DFT results

LiGdO2 (Pnma) / r2SCAN / elastic shear modulus 57 GPa / Young's modulus of elasticity 147 GPa
cubic ordered Cd0.25Zn0.75S (P-43m) / ensemble Monte Carlo (on r2SCAN's valleys corrected by HSE06) / drop in electron drift velocity from its peak to its value at twice the peak field 34 % / maximum of the electron velocity–field curve 1.91 10⁷ cm/s / electric field to reach 90% of the maximum electron drift velocity 55 kV/cm / Monte Carlo electron mobility along the field 490 cm2/V·s / electric field at peak electron drift velocity 70 kV/cm / average energy per electron in an electric field of 100 kV/cm 0.902 eV
cubic Fe4B (Pm-3m) / r2SCAN / formation energy per atom 0.20 eV atom⁻¹
tetragonal In3CuSb2Te2 (P-4m2) / HSEsol / volume per atom 31.7 Å^3/atom
orthorhombic Lu2BaTe4 (Pnma) / DD-r2SCANH with spin-orbit coupling / DD-r2SCANH minimum direct gap minus fundamental gap 0.00 eV
Y4TeS2 (R-3m), (10-17) surface / r2SCAN+rVV10 / specific surface energy 0.81 J/m2
cubic Na3SbSe4 (I-43m) / HSEsol / theoretical E_g (direct) 1.99 eV / bandgap calculated with spin–orbit coupling (SOC) 1.93 eV / calculated density 4.12 g/cc / energy above the convex hull of competing phases -6 meV atom⁻¹
tetragonal Ba2YCu3O6 (P4/mmm) / r2SCAN+U, with HSE06's ε∞ / highest phonon frequency at Γ with the non-analytical term correction 669 cm-1 / birefringence in the static limit 0.0578
orthorhombic VNa5O5 (Pbcm) / r2SCAN / r2SCAN phonon thermal conductivity in the a direction at room temperature from Boltzmann transport theory 2.05 W m⁻¹ K⁻¹ / κ_lat,b (300 K, BTE, r2SCAN) 1.65 W m⁻¹ K⁻¹ / lattice thermal conductivity along [001] at room temperature obtained by solving the BTE with r2SCAN force constants 2.16 W m⁻¹ K⁻¹ / phonon mean free path at 50% cumulative lattice thermal conductivity at room temperature (BTE, r2SCAN) 9.3 nm / Tr(κ_L)/3 of the isotopically pure material at room temperature (BTE, r2SCAN functional) 1.96 W m⁻¹ K⁻¹ / four-phonon (4ph) share of scattering among the phonons responsible for heat transport at room temperature from the Peierls–Boltzmann equation in r2SCAN 13.4 %
tetragonal IrSc2O6 (P4_2/mnm) / r2SCAN / calculated density 5.98 g/cc / energy above the convex hull of competing phases 47 meV atom⁻¹ / cohesive energy 6.00 eV atom⁻¹
monoclinic Ga4SrO7 (C2/c) / Boltzmann equation in r2SCAN / fractional contribution of intermode tunnelling to κ_ph at room temperature from the phonon Boltzmann equation in r2SCAN 8.82 % / ratio of largest to smallest principal lattice thermal conductivity at room temperature from the phonon Boltzmann equation at the r²SCAN level 1.67 / minimum over directions of the lattice thermal conductivity κ_l at room temperature from r2SCAN Boltzmann transport 3.84 W m⁻¹ K⁻¹ / mean relative phonon linewidth at room temperature (r2SCAN) 1.7 % / mean phonon thermal conductivity at room temperature calculated with the r2SCAN functional 4.87 W m⁻¹ K⁻¹
orthorhombic NiYGeSi (Cmcm) / r2SCAN / calculated density 6.15 g/cc / energy above the convex hull of competing phases -35 meV atom⁻¹ / cohesive energy 5.17 eV atom⁻¹ / electronic DOS g(E_F) 0.33 per eV per atom
cubic SnIrMg2 (F-43m) / r2SCAN / avg. imaginary dielectric constant from band-to-band transitions (800–2500 nm) 8.9 / mean absorption cross section per unit volume of a small sphere in water at wavelengths from 700 to 1350 nm 13.0 μm² per μm³ / mean absorption cross section per unit volume of a small sphere in water at wavelengths from 400 to 700 nm 15.6 μm² per μm³
LiTaO2 (P63/mmc) / r2SCAN+rVV10 / bulk modulus K 181 GPa
Hg2BeTe3 (Cmc21) / HSE06 / formation energy per atom -0.34 eV atom⁻¹
BaGe2O5 (P21/c) / r2SCANh / net magnetization 0.00 μB/atom
rhombohedral PbAg3F6(10-14) surface (R-3) / r2SCAN / specific surface energy 0.24 J/m2
orthorhombic In3Y7N2 (Cmmm) / Boltzmann equation in r2SCAN (remark: without scattering by electrons; metallic, and in good metals electrons carry most of the heat; the lattice part leaves out scattering by electrons, so may be too high) / maximum-to-minimum directional phonon thermal conductivity ratio at room temperature from the r²SCAN functional 2.64 / lattice thermal conductivity along the least conductive direction at room temperature (r2SCAN) 2.31 W m⁻¹ K⁻¹ / isotropic average of the lattice thermal conductivity tensor at room temperature (Boltzmann transport, r2SCAN meta-GGA) 4.82 W m⁻¹ K⁻¹
monoclinic Pt3Co8 (C2/m) / r2SCAN / net magnetization 1.49 μB/atom
Fe13Ge2 (P-1), (010) surface / r2SCAN / specific surface energy 1.99 J/m2
monoclinic Al4SiO8 (C2/m) / the Bethe-Salpeter equation for an X-ray absorption spectrum (on r2SCAN's bands) / X-ray absorption cross section at the first maximum of the oxygen K edge from the Bethe–Salpeter equation 2.03 Mb
monoclinic ordered Mg0.125Zn0.875O(021) surface (Cm) / r2SCAN / specific surface energy 1.17 J/m2
cubic CoAsS (P2_13) / r2SCAN, without spin-orbit coupling, over all directions / electron band mass 2.92 m₀
monoclinic VBa2O4 (P2_1/c) / r2SCAN+U (remark: without LO-TO splitting) / highest phonon wavenumber at q = 0 (without LO–TO splitting) 762 cm-1